First-principles data

antiperovskite Mg3NSb / PBEsol0 / average volume per atom 16.0 A^3/atom